First-principles data

1. CaGaN in P4/nmm, +1.6% biaxial strain in the (001) plane, other dimensions held: DFT-PBE near-Fermi-level density of states (DOS, window half-width ≈ 0.2 eV) 0.148 states/eV per atom
2. AlBiGaN in Pmm2, #25: DFT (r2SCAN) near-Fermi-level density of states (DOS, window half-width ≈ 0.2 eV) 0.325 states/eV per atom
3. Fe$_{3}$NiPt$_{2}$ in P4/mmm, #123, keeping the Fe$_{3}$Co$_{2}$Ni lattice: WC near-Fermi-level density of states (DOS, window half-width ≈ 0.2 eV) 1.261 states/eV per atom, spin polarization P close to the Fermi level -33.25 %, largest single-site spin moment (m$_{max}$) 2.587 μB
4. AlRe$_{2}$ in I4/mmm, #139, keeping the Au$_{2}$Al lattice: DFT-PBEsol near-Fermi-level density of states (DOS, window half-width ≈ 0.2 eV) 0.606 states/eV per atom, Fermi-surface average of v$_{F}$ 4.798 10⁵ m/s, directionally averaged bare plasma frequency 4.981 eV, bare in-plane plasma frequency ω$_{p}$,ab 4.656 eV, intraband plasma frequency ω$_{p}$ (E ∥ c) 5.573 eV, ⟨ρλ⟩ (orientational average) 10.38 10⁻¹⁶ Ω m²
5. Fe2Ag4GaSi in R-3m: DFT-PBEsol near-Fermi-level density of states (DOS, window half-width ≈ 0.2 eV) 1.100 states/eV per atom, spin polarization P close to the Fermi level -74.05 %, largest single-site spin moment (m$_{max}$) 2.941 μB
6. AlCuN$_{2}$Rb in P-4m2, #115: DFT (r2SCAN) near-Fermi-level density of states (DOS, window half-width ≈ 0.2 eV) 0.134 states/eV per atom, spin polarization P close to the Fermi level 19.59 %, largest single-site spin moment (m$_{max}$) 0.455 μB
7. TiMoS2Te2 in P-6m2: r2SCAN+rVV10 near-Fermi-level density of states (DOS, window half-width ≈ 0.2 eV) 0.616 states/eV per atom, spin polarization P close to the Fermi level 40.31 %, largest single-site spin moment (m$_{max}$) 0.222 μB
8. Sb in P6$_{3}$/mmc, #194: MS2 (remark: doubtful) near-Fermi-level density of states (DOS, window half-width ≈ 0.2 eV) 0.440 states/eV per atom
9. TiTaC2 in R-3m: DFT-PBE near-Fermi-level density of states (DOS, window half-width ≈ 0.2 eV) 0.298 states/eV per atom
10. CsCl-type MgY: DFT (r2SCAN) near-Fermi-level density of states (DOS, window half-width ≈ 0.2 eV) 1.109 states/eV per atom, Fermi-surface average of v$_{F}$ 3.473 10⁵ m/s
11. MgSc$_{2}$Tl in Fm-3m, #225: SCAN near-Fermi-level density of states (DOS, window half-width ≈ 0.2 eV) 0.980 states/eV per atom, Fermi-surface average of v$_{F}$ 2.129 10⁵ m/s
12. IrPtW$_{2}$ in Pmm2, #25, (100) in-plane biaxial strain of -2.25%: WC near-Fermi-level density of states (DOS, window half-width ≈ 0.2 eV) 0.522 states/eV per atom, Fermi-surface average of v$_{F}$ 4.903 10⁵ m/s
13. HfSi in Cmmm, on the lattice of TiSi: LAK (remark: doubtful) near-Fermi-level density of states (DOS, window half-width ≈ 0.2 eV) 0.301 states/eV per atom
14. SiZr in P6$_{3}$/mmc, #194, (0001) in-plane biaxial strain of +0.8%: DFT (LDA) (remark: doubtful: the k-mesh, or the interpolation on it, may be too coarse) near-Fermi-level density of states (DOS, window half-width ≈ 0.2 eV) 0.348 states/eV per atom, Fermi-surface average of v$_{F}$ 4.067 10⁵ m/s
15. Hf4PtZn in C2/m: SCAN near-Fermi-level density of states (DOS, window half-width ≈ 0.2 eV) 0.600 states/eV per atom
16. AsNbPTa in Imm2, #44: DFT (r2SCAN) near-Fermi-level density of states (DOS, window half-width ≈ 0.2 eV) 0.153 states/eV per atom
17. Cd$_{2}$SSe in R-3m, #166, (0001) in-plane biaxial strain of -0.8%: PBE+D3 (remark: doubtful: the average over energy may be far from the value at the Fermi level itself, and can even change the other way) near-Fermi-level density of states (DOS, window half-width ≈ 0.2 eV) 0.109 states/eV per atom
18. Fe$_{2}$NiPt in Pmmm, #47: SCAN near-Fermi-level density of states (DOS, window half-width ≈ 0.2 eV) 0.589 states/eV per atom, Fermi-surface average of v$_{F}$ 4.743 10⁵ m/s, spin polarization P close to the Fermi level -49.82 %, largest single-site spin moment (m$_{max}$) 3.027 μB
19. CuNi in P4/nmm, #129: optB88-vdW near-Fermi-level density of states (DOS, window half-width ≈ 0.2 eV) 1.099 states/eV per atom, Fermi-surface average of v$_{F}$ 2.572 10⁵ m/s, spin polarization P close to the Fermi level -58.56 %, largest single-site spin moment (m$_{max}$) 0.396 μB
20. Co$_{4}$Fe$_{5}$Pt in P4/mmm, #123: DFT-PBEsol near-Fermi-level density of states (DOS, window half-width ≈ 0.2 eV) 0.769 states/eV per atom, spin polarization P close to the Fermi level -61.13 %, largest single-site spin moment (m$_{max}$) 2.819 μB
21. HfSi2CGe2 in P3m1: DFT-PBEsol near-Fermi-level density of states (DOS, window half-width ≈ 0.2 eV) 0.422 states/eV per atom
22. CeP$_{2}$Rh$_{2}$ in P4/nmm, #129: revPBE near-Fermi-level density of states (DOS, window half-width ≈ 0.2 eV) 0.969 states/eV per atom
23. AuCoNbY in Amm2, #38: DFT (r2SCAN) near-Fermi-level density of states (DOS, window half-width ≈ 0.2 eV) 0.464 states/eV per atom, Fermi-surface average of v$_{F}$ 3.835 10⁵ m/s
24. ReTe$_{2}$, 2D sheet: DFT-PBE near-Fermi-level density of states (DOS, window half-width ≈ 0.2 eV) 0.717 states/eV per atom